Calculated properties

Compound	Symmetry	System	Functional	Remark	Result
K2Cd2OSe2	C2/m	-	PBEsol	doubtful	low-frequency dielectric constant 12.8
CsLiCdS2	I-4m2	-	MACE-MPA-0+D3(BJ) (machine-learned potential)	-	elastic stiffness coefficient c44 13.52 GPa; polycrystalline Poisson's ratio ν (Hill average) 0.237; longitudinal sound speed in the polycrystalline material 3.233 km s⁻¹; shear sound speed (polycrystalline) 1.898 km s⁻¹; Debye characteristic temperature from elastic data 213.7 K
LaAg4Ga2	I4/mmm	-	PET-OMat-S (machine-learned potential)	-	bulk modulus K 65 GPa
RbBeSb	P-6m2	-	PBEsol	doubtful: two programs disagree under PBEsol	isotropic average of the lattice thermal conductivity tensor at 300 K 6.479 W/m·K; κL perpendicular to c at 300 K 8.598 W/m·K; isotopically pure lattice thermal conductivity κ_pure at 300 K, averaged over x, y and z 6.571 W/m·K
orthorhombic zinc silicon nitride	-	+0.5% equibiaxial strain in (001)	PBEsol	-	E(ε) − E(0) 0.729 meV/atom; half-trace of the in-plane stress tensor (compression negative) 2.259 GPa
MnFeAl	P4/nmm	-	PBEsol	-	calculated electronic band gap 0.00 eV
Al3PSb2	P3m1	with the lattice vectors of Ga3PSb2	LAK	-	calculated electronic band gap 1.01 eV
Ba2SrMgS4	Cmmm	-	HSE06	-	calculated minimum direct energy gap 3.124 eV
ordered Ge1.5Sn1.5C	Pmm2	-	PET-OMat-S (machine-learned potential)	-	E_form 0.45 eV per atom
Ag2SiSe3	P21/c	under uniaxial strain of -2.4% in the [010] direction	HSE06	-	calculated minimum direct energy gap 1.907 eV; E(ε) − E(0) 1.526 meV/atom; uniaxial stress (tension positive) -0.821 GPa
ScB4N5	I-4m2	with the lattice vectors of AlB4N5	PBEsol	-	minimum optical phonon frequency ω_min at the Γ point (imaginary modes negative) -103.8 cm^-1
Al3P2Sb	P3m1	uniaxial [11-20] strain of -2.4%, laterally clamped	HSE06	-	calculated minimum direct energy gap 1.396 eV
Ba2Au3Ga	Pmm2	-	BEEF-vdW	-	cell volume per atom 29.7 Å³/atom
NbTe	P-6m2	-	PBEsol+DMFT	-	max. long-lived d moment (PM state) 0.156 μB; highest instantaneous on-site magnetic moment of the d electrons 1.800 μB; mass enhancement factor 1.162
Ag2CrInO4	C2/m	-	PBEsol	not the ground state	cell volume per atom 13.1 Å³/atom
Au2In3	P-3m1	-	HSE06	-	calculated electronic band gap 0.00 eV